DFT results

Q: What does PET-OMAD-S (machine-learned potential) give for Cd4HgZnS6 (cadmium mercury zinc sulfide) (P3m1)?
A: The formation energy per atom is -0.57 eV per atom.

Q: What does PBEsol give for KSmO2 (potassium samarium oxide) (R-3m)?
A: The formation energy per atom is -2.57 eV per atom.

Task: estimate the LDA result for Zr2N2O (I4/mmm) (remark: doubtful: it includes the strain energy of another functional's geometry).
Answer: formation energy per atom -2.44 eV per atom

Task: estimate the PBEsol result for GaB3P2Sb2 (Amm2).
Answer: formation energy per atom 0.17 eV per atom

Q: What does HSE06 give for Zr2Nb2B3 (zirconium niobium boride) (C2/m)?
A: The formation energy per atom is -0.50 eV per atom.

Task: estimate the r2SCAN+SOC result for TiMoPbC (titanium molybdenum lead carbide) (P63mc).
Answer: formation energy per atom -0.34 eV per atom

Q: What does r2SCAN+D3(BJ) give for C4H6N4O3S2 (P-1)?
A: The formation energy per atom is -0.34 eV per atom.

Q: What does r2SCAN+rVV10 give for the Sc-Ag-Ni-Cd compound Sc4AgNi2Cd (R-3m)?
A: The formation energy per atom is -0.31 eV per atom.

Task: estimate the r2SCAN result for Sc2BiS (scandium bismuth sulfide) (R-3m).
Answer: formation energy per atom -1.42 eV per atom

Task: estimate the r2SCAN result for ScSi2 (scandium silicide) (Cmcm).
Answer: formation energy per atom -0.51 eV per atom

Q: What does PET-OMat-S (machine-learned potential) give for V6CSe2 (C2/m)?
A: The formation energy per atom is -0.38 eV per atom.

Q: What does LDA give for CoPt5Si3 (cobalt platinum silicide) (I-4m2) (remark: doubtful: it includes the strain energy of another functional's geometry)?
A: The formation energy per atom is -0.68 eV per atom.

Task: estimate the r2SCAN+D3(BJ) result for C6H4FN3 (Fdd2).
Answer: formation energy per atom 0.08 eV per atom

Q: What does PBEsol give for Rh5Co7 (P3m1)?
A: The formation energy per atom is 0.07 eV per atom.

Task: estimate the SevenNet-l3i5 (machine-learned potential) result for the V-Rh-Pd compound VRhPd6 (P4/mmm).
Answer: formation energy per atom -0.08 eV per atom

Q: What does LAK give for Ba2FeIr4Ge3 (P-4m2) (remark: doubtful: it includes the strain energy of another functional's geometry)?
A: The formation energy per atom is -0.49 eV per atom.